Simulation summary

## Er:Hf0.5Zr0.5O2 in the antipolar Pbca phase, 12.5 cation% Er, with compensating V_O on 3.12% of O sites, cell and ions relaxed to zero stress, single Hf14Zr14Er4O62 SQS cell
HSE06 on r2SCAN+rVV10 geometries results
remark: not checked against measurements; 4f levels left out
calculated band gap (counting any defect levels): 5.33 eV

## P21/c monoclinic phase of ZrO2 with Gd dopants on 3.12% of cation sites and Ta co-dopants on 3.12%, cell and ions relaxed to zero stress, single Zr30GdTaO64 SQS cell
DFT (r2SCAN) results
remark: not checked against measurements; 4f levels left out
calculated band gap (counting any defect levels): 4.03 eV

## non-polar orthorhombic (Pbcn) Hf0.5Zr0.5O2, clamped to the polar phase's (001) plane at -2% biaxial strain, in its own lowest orientation, one quasi-random Hf16Zr16O64 cell
HSE06 on r2SCAN+rVV10 geometries results
remark: not checked against measurements
calculated band gap: 6.33 eV

## 180° DW on (11-20) in wurtzite-type AlN, a-plane (armchair) inversion domain boundary, +1% basal-plane biaxial strain
HSE06 on r2SCAN+rVV10 geometries results
remark: not checked against measurements; small changes of the gap are unreliable
calculated band gap (of a single domain, on the supercell's k-mesh): 5.41 eV
calculated band gap (with the walls, on the supercell's k-mesh): 5.29 eV
valence band edge relative to a single domain's: 0.10 eV
conduction band edge relative to a single domain's: -0.03 eV

## ZrO2 with the monoclinic P21/c structure, Ca acceptors on 3.12% of the cation sublattice, O-site vacancies (1.56%) providing charge compensation, epitaxially strained to the (001) plane of the polar phase at +2% biaxial strain, in its own lowest-energy orientation, single Zr31CaO63 SQS
DFT (r2SCAN) results
remark: not checked against measurements
calculated band gap (counting any defect levels): 4.17 eV

## anatase TiO2 co-doped with 1 Sc and 1 V on Ti sites per 8 formula units, lowest-energy arrangement identified, zero stress, space group P-42m
DD-PBE0 on r2SCAN+rVV10 geometries results
remark: not checked against measurements
calculated band gap: 3.12 eV

## tetragonal polymorph of Hf0.5Zr0.5O2 (P42/nmc) with 6.25% of its cation sites taken by Al and 6.25% by Ta, cell and ions relaxed to zero stress, single Hf14Zr14Al2Ta2O64 SQS cell
hybrid DFT (HSE06) results
remark: not checked against measurements; the tetragonal cell is distorted, and is tetragonal only on average
calculated band gap (counting any defect levels): 5.57 eV

## m-Hf0.5Zr0.5O2 (space group P21/c) with substitutional Al at 3.12% and Ga at 3.12% of cation sites plus charge-compensating vacancies at 1.56% of O sites, cell and ions relaxed to zero stress, single Hf15Zr15AlGaO63 SQS cell
hybrid DFT (HSE06) results
remark: not checked against measurements
calculated band gap (counting any defect levels): 5.40 eV

## Mg-substituted wurtzite ZnO (50% cation-site substitution), (0001) epitaxial film, biaxial strain of +3%, alloy modelled by one Zn24Mg24O48 SQS, spatially uniform P reversal passing through hexagonal BN-like layers
HSE06 on r2SCAN+rVV10 geometries results
calculated band gap (at the transition state): 3.76 eV

## Al0.75Sc0.25N:Ga (8.33 cat%), layered hexagonal structure with the layers fixed flat, Al32Sc12Ga4N48 SQS supercell, one configuration, coherent with wurtzite (0001) at +3% biaxial strain
DFT (r2SCAN) results
remark: the same calculation in HSE06 missed its lab check
calculated band gap (counting any defect levels): 2.18 eV

## P42/nmc-phase Hf0.5Zr0.5O2 with 6.25% La and 6.25% Ga cation substitution, compensated by vacancies on 3.12% of the O sites, cell and ions relaxed to zero stress, single Hf14Zr14La2Ga2O62 SQS cell
r2SCAN+rVV10 results
remark: not checked against measurements
calculated band gap (counting any defect levels): 4.41 eV

## tetragonal polymorph of HfO2 (P42/nmc) with 6.25% of its cation sites taken by La and 3.12% by W, cell and ions relaxed to zero stress, single Hf29La2WO64 SQS cell
r2SCAN+rVV10 results
remark: not checked against measurements; the tetragonal cell is distorted, and is tetragonal only on average
calculated band gap (counting any defect levels): 3.33 eV

## antiparallel bilayer of boron phosphide on MoS2 in AbA Cb stacking, anion positions in capital letters, lowest plane first, strained to remove the lattice mismatch
HSE06 on r2SCAN+rVV10 geometries results
remark: not checked against measurements
calculated band gap: 1.29 eV

## NaCl-type Al0.67Sc0.33N with calcium substituting for 2.08% of the cations and oxygen for 2.08% of the anions, cell and ions relaxed to zero stress, single Al31Sc16CaN47O SQS cell
HSE06 on r2SCAN+rVV10 geometries results
remark: this method missed its lab check
calculated band gap (counting any defect levels): 2.57 eV

## cation–anion codoped Pca2₁ Hf0.5Zr0.5O2 (Gd on 3.12% of cation sites, F on 1.56% of anion sites), cell and ions relaxed to zero stress, single Zr16Hf15GdO63F SQS cell
DFT (PBEsol) results
remark: not checked against measurements; 4f levels left out
calculated band gap (counting any defect levels): 4.02 eV

## wurtzite GaN with La on 8.33% of the cation sites, (0001) film at -2% biaxial strain, one quasi-random Ga44La4N48 cell
r2SCAN+rVV10 results
remark: the same calculation in HSE06 missed its lab check
calculated band gap (counting any defect levels): 1.95 eV

## Ca-doped polar orthorhombic (Pca2_1) HfO2 with Ca on 3.12% of cation sites, compensating vacancies on 1.56% and uncompensated vacancies on 1.56% of the O sites, cell and ions relaxed to zero stress, single Hf31CaO62 SQS cell
HSE06 on r2SCAN+rVV10 geometries results
remark: not checked against measurements
calculated band gap (counting any defect levels): 2.52 eV

## NaCl-type AlN with beryllium substituting for 2.08% of the cations and oxygen for 2.08% of the anions, cell and ions relaxed to zero stress, single Al47BeN47O SQS cell
HSE06 on r2SCAN+rVV10 geometries results
remark: this method missed its lab check
calculated band gap (counting any defect levels): 6.08 eV

## monolayer SnS2 on monolayer GaSe (parallel, AbbA BcA stacking), anion positions in capital letters, lowest plane first, strained to remove the lattice mismatch
HSE06 on r2SCAN+rVV10 geometries results
remark: not checked against measurements
calculated band gap: 1.35 eV

## tetragonal (P42/nmc) ZrO2:Be with Be at a cation-site fraction of 3.12% and compensating V_O at an O-site fraction of 1.56%, epitaxially strained to the (111) plane of the polar phase at 0% biaxial strain, in its own lowest-energy orientation, single Zr31BeO63 SQS
DFT (r2SCAN) results
remark: not checked against measurements
calculated band gap (counting any defect levels): 4.51 eV

## a bilayer of MoSSe (S-Mo-Se from the bottom) in AbA CbC stacking, sites lettered from the bottom, anions in capitals
HSE06 on r2SCAN+rVV10 geometries results
remark: not checked against measurements
calculated band gap: 1.25 eV

## ZrO2 with the monoclinic P21/c structure, Zn acceptors on 9.38% of the cation sublattice, O-site vacancies (4.69%) providing charge compensation, cell and ions relaxed to zero stress, single Zr29Zn3O61 SQS cell
DFT (r2SCAN) results
remark: not checked against measurements
calculated band gap (counting any defect levels): 3.90 eV

## Ce-doped antipolar orthorhombic Pbca Hf0.5Zr0.5O2 with 37.5% of the cation sites occupied by Ce, cell and ions relaxed to zero stress, single Ce12Hf10Zr10O64 SQS cell
HSE06 on r2SCAN+rVV10 geometries results
remark: not checked against measurements
calculated band gap (counting any defect levels): 3.70 eV

## La-doped polar orthorhombic (Pca2_1) ZrO2 with La on 6.25% of cation sites, compensating vacancies on 1.56% and uncompensated vacancies on 1.56% of the O sites, cell and ions relaxed to zero stress, single Zr30La2O62 SQS cell
DFT (r2SCAN) results
remark: not checked against measurements
calculated band gap (counting any defect levels): 0.59 eV

## rutile-phase TiO2 containing 2 Sc in place of Ti and 1 vacant O site per 8 formula units, film orientation: (101), in-plane lattice: clamped to MoO2, space group: P1, configuration: lowest in energy found
DD-PBE0 on r2SCAN+rVV10 geometries results
remark: not checked against measurements
calculated band gap: 3.97 eV

## wurtzite AlN co-doped with B (4.17% of cation sites) and Y (4.17% of cation sites), cell and ions relaxed to zero stress, single Al44B2Y2N48 SQS cell
hybrid DFT (HSE06) results
remark: this method missed its lab check
calculated band gap (counting any defect levels): 5.40 eV

## polar orthorhombic (Pca21) HfO2 with Ca on 3.12% of the cation sites and compensating vacancies on 1.56% of the O sites, clamped to the polar phase's (111) plane at 0% biaxial strain, in its own lowest orientation, one quasi-random Hf31CaO63 cell
r2SCAN+rVV10 results
remark: not checked against measurements
calculated band gap (counting any defect levels): 4.05 eV

## wurtzite AlN with Zn on 25% of the cation sites and Si on 25% of the cation sites, stress-free, one quasi-random Al24Zn12Si12N48 cell
DFT (PBEsol) results
remark: the same calculation in HSE06 missed its lab check
calculated band gap (counting any defect levels): 2.20 eV

## Ga-substituted wurtzite Al0.75Sc0.25N (50% cation-site substitution), stress-free, one Ga24Sc12Al12N48 SQS, most favourable unconstrained ferroelectric reversal path identified in a cell of 48 f.u.
HSE06 on r2SCAN+rVV10 geometries results
calculated band gap (at the transition state): 3.68 eV

## monoclinic (P21/c) Hf0.5Zr0.5O2 with Ti on 37.5% of the cation sites, stress-free, one quasi-random Ti12Hf10Zr10O64 cell
hybrid DFT (HSE06) results
remark: not checked against measurements
calculated band gap (counting any defect levels): 4.49 eV

## P42/nmc tetragonal ZrO2 containing 6.25% silicon on the metal sites, epitaxially strained to the (111) plane of the polar phase at +2% biaxial strain, in its own lowest-energy orientation, single Zr30Si2O64 SQS
HSE06 on r2SCAN+rVV10 geometries results
remark: not checked against measurements; the tetragonal cell is distorted, and is tetragonal only on average
calculated band gap (counting any defect levels): 5.64 eV

## anatase TiO2 with 2 Sc for Ti and 1 W for Ti in 8 formula units, lowest arrangement found, stress-free, space group Cm
HSE06 on r2SCAN+rVV10 geometries results
remark: not checked against measurements
calculated band gap: 3.68 eV